Formula	Symmetry	Functional	Remark	Result
ZrNiCu₄	F4̄3m, cubic	r2SCAN	-	CIELAB lightness L* 82; CIE 1976 a* coordinate 5; CIELAB yellow-blue coordinate b* 6; C* value in CIELAB color space 8
double perovskite Ca₂InNbO₆	-	r2SCAN	-	mean Bader atomic volume of calcium 11.6 Å³; mean Bader atomic volume of indium 11.3 Å³; mean Bader atomic volume of niobium 8.8 Å³; mean Bader atomic volume of oxygen 13.6 Å³
V₂O₃F₂	P1̄, triclinic	r²SCAN+U	-	effective valence band density of states (300 K) 3.1e+20 per cm³; E(VB) − E(VB−1) in the spin channel of the valence-band maximum 0.13 eV; energy separation between the spin-up and spin-down valence-band maxima 1.55 eV
MgRh6Ir	Fm-3m	r2SCAN	-	density of electronic states at ε_F 0.94 per eV per atom
samarium oxide bromide (SmOBr)	P4/nmm, tetragonal	r²SCAN+rVV10 shifted to the HSE06 gap	4f levels left out	direct absorption onset at α = 1 μm⁻¹ 6.18 eV; computed absorption onset relative to the band gap 0.59 eV; direct absorption onset at α = 10 μm⁻¹ 6.33 eV; direct-transition absorption coefficient α(589 nm) 0.00 per μm; ideal solar cell efficiency for a 0.5 μm thick absorber with direct absorption only 0.0 %
Mg14CrVO16	Pmmm	r²SCAN+U	-	m*_DOS (electrons) 4.3 m₀; 300 K effective density of conduction-band states N_C 2.3e+20 per cm³; energy of the next same-spin conduction band above the lowest conduction band 0.15 eV; m_h* 2.1 m₀; hole density-of-states effective mass 3.8 m₀; effective valence band density of states (300 K) 1.8e+20 per cm³
SrIrO3	Cmcm	r2SCAN	-	number of electrons in occupied 5d states per Ir atom 6.8; occupied Ir 5d band centre relative to E_F -3.60 eV; number of electrons in occupied 2p states per O atom 5.0; occupied O 2p band centre relative to E_F -4.34 eV
Sr2Mn2SnO8	C2/m	r²SCAN+U	-	m*_DOS (electrons) 5.1 m₀; 300 K effective density of conduction-band states N_C 2.9e+20 per cm³; energy of the next same-spin conduction band above the lowest conduction band 0.19 eV; m_h* 4.3 m₀; hole density-of-states effective mass 3.9 m₀; effective valence band density of states (300 K) 1.9e+20 per cm³